First-principles data

At the DFT-HSE06 level, a F dopant on an O site adjacent to a F dopant on an O site in α-Al2O3 [R-3c] (charge +1, spin 1/2, about C2 symmetry, nucleus: O with 4 Al at 1.80 to 1.99 Å, 1.8 Å from the atom with the most spin, mean of 2 alike, the lower in isotropic coupling's size of 2 such) (remark: this charge is never the stable one) shows a principal ¹⁷O hyperfine value (smallest in size) of -8.15 MHz, a principal ¹⁷O hyperfine value (middle in size) of -8.18 MHz, a principal ¹⁷O hyperfine value (largest in size) of -10.9 MHz and a core-polarization part of the isotropic ¹⁷O hyperfine coupling of 0.31 MHz.